Calculated properties

We ran HSE06-D3(BJ)//r2SCAN+rVV10 on the reaction PCl3(g) → PCl2* + Cl* (dissociative adsorption) at neighbouring atoms of two dimers in one row (bare Si and bare Si) on Si(001)-(2×1) with all other surface sites capped by H (2.36 nm² simulation cell) (remark: not checked against measurements) and found that its binding energy before reaction (negative if bound) is -1.27 eV and its product energy referenced to the separated reactants is -3.53 eV.

We ran r2SCAN+rVV10 on the etch step *Ni + *F → NiF(g) (the Ni is an adatom, and takes F from the terrace) on Ni(111) bearing 1.2 terrace F per nm² (in-plane supercell area: 0.83 nm2) (remark: the open-shell product is less sure) and found that its ZPVE correction to the reaction energy to the isolated products is -0.04 eV.

When an O atom (bonded to 1 In, 1 Ga and 1 Zn; 3.02 Å from the defect) at an O vacancy holding one H (charge -1; as H on metal; the missing O was bonded to 3 In and 1 Ga; nearest metals In at 2.0 Å, Ga at 2.1 Å, In at 2.2 Å, In at 2.2 Å and Zn at 3.3 Å) in amorphous In-Ga-Zn oxide (In:Ga:Zn = 3:1:2) is calculated with r²SCAN (remark: such values missed their lab check; a learned potential made the glass; it may ionize in a larger cell; metals trap two of the electrons, and in HSE06 such forms are almost never as stable as charge +1), the ¹⁷O C_Q is 4.93 MHz and the EFG asymmetry parameter η is 0.33.

When the reaction O-W(NtBu)2(NMe2)* + H2S → O-W(NtBu)2(SH)* + HNMe2 (co-reactant's ligand exchange; following O-H* + W(NtBu)2(NMe2)2 → O-W(NtBu)2(NMe2)* + HNMe2; the grafted W is bonded to one O of the surface) on α-cristobalite SiO2(101) with a single-silanol density of 4.9 nm⁻² (computational cell spanning 1.63 nm^2) is calculated with r2SCAN+rVV10, the highest occupied orbital energy E_HOMO of the reacted slab (vacuum level at zero, any gaseous product desorbed) is -6.24 eV, the lowest unoccupied eigenvalue of the final-state slab (E_vac = 0, any gas-phase product removed) is -2.35 eV and the outward dipole of the supercell after the reaction and removal of any gaseous by-product, minus that of the pre-reaction surface is -0.08 e Å.

When Y,Si-codoped polar orthorhombic (Pca2_1) ZrO2 with Y on 12.5% and Si on 6.25% of the cation sites and compensating vacancies on 3.12% of the O sites (fully relaxed (zero stress), one Zr26Y4Si2O62 SQS realization, single ferroelectric domain, Voigt axes 1 ∥ long lattice vector and 3 ∥ P counted from fluorite) is calculated with LDA (remark: not checked against measurements; the polar phase is strongly distorted), the C44 is 57 GPa, the C55 is 59 GPa and the C66 is 79 GPa.

We ran PBEsol on r2SCAN+rVV10 geometries on a short-circuited TaN(111)/Hf0.5Zr0.5O2(001)/TaN(111) capacitor with a polar Pca2_1 film and Ta-terminated electrodes (8 cation planes thick, ordered alloy, rock-salt TaN strained to fit the film, abrupt single-domain model, polarization counted from cubic fluorite, with 1/2 O removed for each outermost cation at its top interface, at the top electrode) (remark: the same calculation in r2SCAN+rVV10 missed its lab check; an electrode reconstructed; includes any change in the interface's bonding) and found that its change in the interfacial barrier E_C − E_F on ferroelectric switching (P away from minus toward the electrode) is 0.59 eV.

When neutral Si–Ge bond hydrolysis in Si(GeH3)(OH)2–GeH3 (SiGe cluster model) in water (2 additional explicit water molecules, pure water, associative mechanism) is calculated with ωB97M-V/SMD//B3LYP-D4 (remark: this method missed its lab check; the change with temperature is unreliable; ωB97M-V's barriers for Ge and SiGe are far above those from measured etch rates), the overall free-energy barrier ΔG‡ (80 °C, largest climb from the reactants or any earlier minimum) is 88.2 kJ/mol, the log10 of the pseudo-first-order Eyring rate constant per bond in s⁻¹ at 80 °C in pure water is -0.2, the overall free-energy barrier ΔG‡ (160 °C, largest climb from the reactants or any earlier minimum) is 100.9 kJ/mol and the log10 of the pseudo-first-order Eyring rate constant per bond in s⁻¹ at 160 °C in pure water is 0.8.

We ran r²SCAN on I trapped at a vacancy in Mo in Im-3m (I next to 14 Mo) and found that its nearest I–Mo separation is 2.78 Å and its d(I–V_Mo) with the vacancy at the nearest ideal Mo site is 0.00 Å.

When the reaction Ge-H* + ZrCl4 → Ge-Cl* + ZrHCl3 (ligand's swap with surface hydrogen) on 2×1-reconstructed Ge(100) with each dimer atom terminated by one H (1.28 nm² simulation cell) is calculated with r2SCAN+rVV10, the ZPE correction to the activation barrier, relative to the adsorbed state is -0.02 eV, the zero-point correction to E_TS, with the separated reactants as the zero of energy is -0.01 eV, the ZPE correction to the adsorption energy of the unreacted adsorbed state is 0.01 eV and the zero-point vibrational energy (ZPVE) correction to the reaction energy between separated reactants and separated products is -0.04 eV.

When the second intermediate in the aqueous cleavage of the Ge-O bond of Ge(OH)3-OSiH3 (a cluster model of SiGe's oxide) by water (4 further explicit waters, in pure water, associative path; at this point: adduct) is calculated with ωB97M-V/SMD//B3LYP-D4, the Ge–O(leaving group) Wiberg bond index is 0.54, the partial charge on the central Ge from IAO population analysis is 1.71 e and the IAO charge on the leaving O is -0.99 e.

We ran r²SCAN on an O atom (bonded to 4 Zn; 3.15 Å from the defect) at interstitial H (charge +1; as a hydroxyl; nearest metals Ga at 2.4 Å, Zn at 2.5 Å, Ga at 2.7 Å, Zn at 2.8 Å and In at 2.9 Å) in amorphous In-Ga-Zn oxide (In:Ga:Zn = 1:1:2) (remark: such values missed their lab check; a learned potential made the glass) and found that its ¹⁷O C_Q is -2.10 MHz and its EFG asymmetry parameter η is 0.64.

When the aqueous Si(SiH3)3–Cl + H3O⁺ acid hydrolysis reaction (Si–Cl cleavage, cluster model of Si following a halogen etch) (microsolvated with 1 extra H2O, 1 mol·L⁻¹ etchant, adduct-free direct route) is calculated with ωB97M-V/SMD//B3LYP-D4 (remark: this method missed its lab check; rough, as its top isn't a saddle; with so few waters the barrier may be far off), the gas-phase electronic energy component of the Gibbs free energy of activation at 25 °C is 85.7 kJ/mol, the continuum solvation contribution to ΔG‡ at 25 °C is -20.2 kJ/mol, the ZPE correction to the activation free energy at 25 °C is 6.0 kJ/mol, the thermal correction to ΔH‡ at 25 °C (ZPE not included) is -0.5 kJ/mol and the −TΔS‡ at 25 °C is 45.0 kJ/mol.

We ran r2SCAN on HSE06 geometries on a S–S defect pair (SO–SO) in β-Ga2O3 (charge +1, spin 1/2, on the O site with 3 Ga at a mean 1.91 Å and the O site with 3 Ga at a mean 1.91 Å, about Ci symmetry, nucleus: O with 3 Ga at 1.84 to 1.93 Å, 3.15 Å from the atom with the most spin, mean of 2 alike) (remark: this charge is never the stable one) and found that its nuclear quadrupole coupling constant of ¹⁷O is 6.69 MHz and its spin-up minus spin-down electron count in the atom's Voronoi cell is 0.032 electrons.

When Mo(N(CH3)2)4 adsorbed on Si-terminated tetragonal MoSi2(112) precovered with 4.8 I per nm² (periodic surface cell of 1.65 square nanometres) is calculated with rev-vdW-DF2 (remark: this method missed its lab check on clean surfaces; includes a transfer of charge that depends on the cell, and is probably overstated; an adsorbed state may be short-lived; it binds differently on the clean surface), the shift in adsorption energy vs. the clean surface (positive if weaker) is 1.56 eV.

When Mo substituting for Ni (MoNi) in cubic Ni3 Si1 in No. 221 is calculated with optB86b-vdW on r2SCAN geometries (remark: not checked against measurements), the solution energy of Mo relative to bulk Mo and bulk Ni is 1.60 eV.

We ran HSE06-D3(BJ)//r2SCAN+rVV10 on the reaction Ni(CO)4 → Ni(CO)3* + CO (neutral ligand's displacement) on hydroxyl-terminated α-Al2O3(0001), 15.3 bridging OH per nm² (1.37 nm² simulation cell) (remark: not checked against measurements) and found that its binding energy before reaction (negative if bound) is -0.54 eV, its reaction energy ΔE, separated reactants → separated products is 0.18 eV, its pre-desorption reaction energy, from separated reactants to adsorbed products is 0.10 eV and its E_des of the gaseous product is 0.08 eV.

When Ir substituting for Ti (IrTi) in tetragonal SrTiO3 in No. 140 (N↑ − N↓ equivalent to 3 μB at q = +2 and 2 μB at q = +1) is calculated with DD-r2SCAN (remark: depends on the cell's size; may include a distortion of the host itself), the configuration-coordinate difference ΔQ between the q = +2 and q = +1 equilibrium geometries is 1.61 amu^½ Å and the largest atomic displacement between the +2 and +1 charge states is 0.08 Å.

When a cubic N1 Ti1(223) slab in No. 225 (stepped surface vicinal to Ti-ended (111), unreconstructed, PBEsol ground-state edge termination at mid-range μ, 3-fold coordinated N as least-coordinated atom, 1.3 more N atoms per period than bulk and terraces) is calculated with RPBE on rescaled PBEsol geometries (remark: not checked against measurements), the work function φ is 4.2 eV. In the lab, N1 Ti1 (Fm-3m) shows a work function of 4.7 eV.

We ran LAK with a full core hole on r2SCAN geometries on an O atom (of a hydroxyl; neighbours Ga at 1.91 Å (which has 4 O), Zn at 2.19 Å (4 O), In at 2.37 Å (6 O); H at 0.989 Å; 0.99 Å from the defect) at interstitial H (charge +1; as a hydroxyl; nearest metals Ga at 2.3 Å, Zn at 2.3 Å, Ga at 2.4 Å, Ga at 2.5 Å and In at 2.8 Å) in amorphous oxide with a metal composition of In:Ga:Zn = 1:4:1 (1 eV broadening, energies calibrated against the measured ZnO peak) (remark: not checked against measurements; a learned potential made the glass) and found that its O K-edge absorption cross section at the 1st of 3 peaks is 1.28 Mb, its absolute height of the 2nd of 3 peaks in the oxygen K-edge absorption spectrum is 1.26 Mb and its peak absorption cross section σ_peak at the oxygen K edge (3rd peak out of 3) is 0.39 Mb.

We ran ωB97X-D3(BJ) on the activated complex in the gas-phase protolytic reaction between SiHF2N(CH3)2 and HF that yields SiF3N(CH3)2 and H2 (reaction path with 2S+1 = 1) and found that its interatomic distance R(Si-H) of the cleaving bond is 1.66 Å, its breaking-bond Si-H MBO is 0.52, its interatomic distance R(H-F) of the cleaving bond is 1.18 Å, its breaking-bond H-F MBO is 0.38, its d(Si–F) of the forming bond is 1.94 Å and its Mayer bond index for the forming Si-F bond is 0.55.

We ran r²SCAN on a Si–Si defect pair (SiB–SiB) in cubic BAs (ground-state structure at each charge state q) (remark: not checked against measurements) and found that its Ω_rel at q = 0 is 26.1 Å³, its lower bound over defect orientations of the formation energy change per unit tensile biaxial strain in the (001) plane, defect charge 0 is -392 meV/%, its upper bound over defect orientations of the formation energy change per unit tensile biaxial strain in the (001) plane, defect charge 0 is -276 meV/%, its strain sensitivity of the defect formation energy under [110] uniaxial tensile stress, signed minimum over orientations (q = 0) is -195 meV/% and its strain derivative of the defect formation energy for uniaxial stress along [110] (tensile strain positive), charge state 0, maximum over defect orientations is -76 meV/%.

When Si on Hf's site next to Ti on Hf's site in HfO2 in Pca21 (charge -3, spin 3/2, about C1 symmetry, nucleus: Si with 3 O at 1.67 to 1.70 Å, part of the defect, 3.24 Å from the atom with the most spin) is calculated with r2SCAN on HSE06 geometries (remark: a state with opposed spins is lower; the ground state is unsure; the electron may be partly the host's own; the isotropic part lacks core polarization), the Fermi-contact hyperfine coupling a for silicon-29 is -539 MHz and the axial component b of the ²⁹Si hyperfine tensor (A∥ = a + 2b) is -19.8 MHz.

When the reactant complex of the gas-phase ligand exchange Ga(C2H5)(CH3)2 + Al(CH3)3 → Ga(CH3)3 + Al(C2H5)(CH3)2 (singlet) is calculated with PW6B95-D3(BJ)//ωB97X-D3(BJ) (remark: not checked against measurements), the H_rel (298 K, separated reactants as zero) is -62.8 kJ/mol.

When the elementary step Rh(hfac)(CO)2* → Rh(CF3C(O)CC(CF3)O)(CO)2* + H* on Al-precovered Rh(111) (11.4 Al/nm²) (1.57 nm² cell, hfac: hexafluoroacetylacetonate) is calculated with harmonic transition-state theory on RPBE//rev-vdW-DF2 (remark: the surface itself rearranges; it may split as it lands; the layer has a lower arrangement that the search missed; the layer rearranges into a higher form than its reference, and a lower one may exist; the search may have missed a lower arrangement of the layer; may be too fast, as any rise to the separated fragments isn't counted), the log10 of the forward rate coefficient in s⁻¹ at 200 °C is -11.0, the log10 of the forward rate coefficient in s⁻¹ at 300 °C is -6.8 and the log10 of the forward rate coefficient in s⁻¹ at 400 °C is -3.9.